Computed values

[r2SCAN meta-GGA] thallium hafnium fluoride Tl2HfF6 (P-3m1, No. 164): average QTAIM atomic volume of Tl = 27.6 Å^3, average QTAIM atomic volume of Hf = 9.7 Å^3, average QTAIM atomic volume of F = 15.0 Å^3
[r2SCAN meta-GGA] Pd4PtSb2 (P4/mmm): average QTAIM atomic volume of Pd = 17.2 Å^3, average QTAIM atomic volume of Pt = 18.4 Å^3, average QTAIM atomic volume of Sb = 17.9 Å^3
[r²SCAN+rVV10] intermetallic K3In2Bi2 (Immm, No. 71): average QTAIM atomic volume of K = 25.1 Å^3, average QTAIM atomic volume of In = 38.2 Å^3, average QTAIM atomic volume of Bi = 60.5 Å^3
[r²SCAN+U] SrMo(PO4)2 (P-1): average QTAIM atomic volume of Sr = 17.8 Å^3, average QTAIM atomic volume of Mo = 11.5 Å^3, average QTAIM atomic volume of P = 2.8 Å^3, average QTAIM atomic volume of O = 15.9 Å^3
[r2SCAN meta-GGA] intermetallic YMg11Rh (C2/m, No. 12): average QTAIM atomic volume of Y = 22.0 Å^3, average QTAIM atomic volume of Mg = 13.6 Å^3, average QTAIM atomic volume of Rh = 75.8 Å^3
[r2SCAN meta-GGA] LaYRh4 (F-43m): average QTAIM atomic volume of La = 19.5 Å^3, average QTAIM atomic volume of Y = 14.7 Å^3, average QTAIM atomic volume of Rh = 18.7 Å^3
[r2SCAN meta-GGA] rubidium magnesium phosphate (Pna21, No. 33): average QTAIM atomic volume of Rb = 27.1 Å^3, average QTAIM atomic volume of Mg = 5.1 Å^3, average QTAIM atomic volume of P = 2.8 Å^3, average QTAIM atomic volume of O = 18.5 Å^3
[r2SCAN meta-GGA] calcium manganese scandium selenide Ca3MnSc3Se8 (R-3m, No. 166): average QTAIM atomic volume of Ca = 13.6 Å^3, average QTAIM atomic volume of Mn = 12.7 Å^3, average QTAIM atomic volume of Sc = 11.2 Å^3, average QTAIM atomic volume of Se = 34.0 Å^3
[r²SCAN+rVV10] K3GdP2S8 (P21, No. 4): average QTAIM atomic volume of K = 21.4 Å^3, average QTAIM atomic volume of Gd = 16.6 Å^3, average QTAIM atomic volume of P = 9.7 Å^3, average QTAIM atomic volume of S = 31.3 Å^3
[r²SCAN+U] V4O3F9 (P1, No. 1): average QTAIM atomic volume of V = 7.1 Å^3, average QTAIM atomic volume of O = 14.8 Å^3, average QTAIM atomic volume of F = 13.9 Å^3
[r2SCAN meta-GGA] intermetallic LaYScZn (P4mm, No. 99): average QTAIM atomic volume of La = 35.9 Å^3, average QTAIM atomic volume of Y = 23.0 Å^3, average QTAIM atomic volume of Sc = 17.7 Å^3, average QTAIM atomic volume of Zn = 29.9 Å^3
[r2SCAN meta-GGA] Mo4ZnGeC2 (P-6m2, No. 187): average QTAIM atomic volume of Mo = 13.7 Å^3, average QTAIM atomic volume of Zn = 15.9 Å^3, average QTAIM atomic volume of Ge = 16.7 Å^3, average QTAIM atomic volume of C = 9.3 Å^3
[r²SCAN+rVV10] Cs2AgCl5 (I4mm): average QTAIM atomic volume of Cs = 36.4 Å^3, average QTAIM atomic volume of Ag = 17.4 Å^3, average QTAIM atomic volume of Cl = 30.5 Å^3
[r²SCAN+U+rVV10] cesium sodium manganese iodide Cs3NaMn2I9 (P-3m1, No. 164): average QTAIM atomic volume of Cs = 40.9 Å^3, average QTAIM atomic volume of Na = 9.3 Å^3, average QTAIM atomic volume of Mn = 13.1 Å^3, average QTAIM atomic volume of I = 49.0 Å^3
[r2SCAN meta-GGA] scandium platinum zinc silicide Sc3PtZn3Si2 (P-62m, No. 189): average QTAIM atomic volume of Sc = 11.3 Å^3, average QTAIM atomic volume of Pt = 24.9 Å^3, average QTAIM atomic volume of Zn = 14.8 Å^3, average QTAIM atomic volume of Si = 24.1 Å^3
[r²SCAN+rVV10] rubidium thorium plutonium telluride Rb3ThPu2Te6 (C2/m, No. 12): average QTAIM atomic volume of Rb = 30.0 Å^3, average QTAIM atomic volume of Th = 24.4 Å^3, average QTAIM atomic volume of Pu = 24.7 Å^3, average QTAIM atomic volume of Te = 50.8 Å^3